tetragonal Na1 O10 Te4 Y1 (P4_2/nbc)
functional: revPBE+D3
E_form: -1.5 eV per atom

orthorhombic Cs2 O4 S1 (Pnma)
functional: DFT (PBEsol)
E_form: -2.0 eV per atom
experiment: formation enthalpy = -339.38 kcal/mol (298 K)

defect chalcopyrite ZnGa2S4 (I-4)
functional: vdW-DF3-opt2
E_form: -0.8 eV per atom

NdN (Fm-3m)
functional: DFT (PBEsol)
E_form: -1.4 eV per atom
experiment: formation enthalpy = -327 kJ/mol, or -1.69 eV/atom (rock salt)